Computed values

r2SCAN+rVV10 predicts that SrSbS2F in #11 has a density of 4.45 g cm⁻³, a formation energy ΔEcp relative to the most competing phases of 12 meV atom⁻¹ and a cohesion energy of 4.34 eV atom⁻¹. GGA-PBEsol predicts that BaCaB8O14 in #6 has a density of 3.98 g cm⁻³. r2SCAN+rVV10 predicts that YAs2O4Cl in #38 has a density of 4.51 g cm⁻³, a formation energy ΔEcp relative to the most competing phases of 94 meV atom⁻¹ and a cohesion energy of 5.00 eV atom⁻¹. r2SCAN+rVV10 predicts that RbScF4 in #123 has a density of 3.23 g cm⁻³ and a cohesion energy of 5.31 eV atom⁻¹. r²SCAN predicts that TiCuBe2 in #166 has a density of 4.81 g cm⁻³, a cohesion energy of 4.24 eV atom⁻¹ and a DOS at EF of 0.488 per eV per atom. GGA-PBEsol predicts that LaThPt2Si2 in #187 has a density of 10.63 g cm⁻³ and a DOS at EF of 0.84 per eV per atom. r2SCAN+rVV10 predicts that Rb2ZrOS2 in Cmcm has a density of 3.43 g cm⁻³ and a cohesion energy of 4.81 eV atom⁻¹. r2SCAN+D4 gives beta-GaO(OH) a density of 5.49 g cm⁻³ and a formation energy ΔEcp relative to the most competing phases of 14 meV atom⁻¹. Experiment gives GaO(OH) (phase not stated) a density of 5.23 g/cm³ (orthorhombic). GGA-PBEsol predicts that Ti2GaC MAX phase has a density of 5.52 g cm⁻³ and a DOS at EF of 0.32 per eV per atom. r²SCAN predicts that Cs4O in #217 has a density of 2.15 g cm⁻³, a cohesion energy of 1.80 eV atom⁻¹ and a DOS at EF of 0.586 per eV per atom. r2SCAN+rVV10 gives AcN in Fm-3m a density of 9.54 g cm⁻³, a formation energy ΔEcp relative to the most competing phases of -165 meV atom⁻¹ and a cohesion energy of 5.67 eV atom⁻¹. r²SCAN gives Ca2CoH6 in Fm-3m a density of 2.84 g cm⁻³, a formation energy ΔEcp relative to the most competing phases of -28 meV atom⁻¹, a cohesion energy of 3.13 eV atom⁻¹ and a DOS at EF of 0.11 per eV per atom.